crystal; system; method; remark; energy with respect to bulk rutile (P42/mnm) and gas-phase HF at 0 K [meV per cation]; energy of the parent bulk crystal relative to bulk rutile (P42/mnm) [meV per cation]
free-standing slab model of the anatase (I41/amd) TiO2 (110) surface containing 12 cation layers; HF adsorbed on both faces, 1 per 25 Å² on each; PBEsol on r2SCAN+rVV10 geometries; "not checked against measurements; these methods wrongly put other TiO2 phases below rutile"; -62.6; -63.4